With r²SCAN+SOC, we obtain for tetragonal LuAgTe₂ (#113) a computed lowest direct band-gap energy E_dir of 1.048 eV. Calculations on Se substituting for P (next to 3 Pd) in La2PtPdP2 (P-6m2) (1 in 8) with r2SCAN yield a DOS within ~0.4 eV of E_F of 0.431 states/eV per atom.